Simulation summary

r2SCAN meta-GGA gives MnCuPtAu (space group No. 47) a calculated Eg of 0.0 eV.
r2SCAN meta-GGA predicts that SiGa (space group No. 38) has a volume per atom of 17 A^3/atom.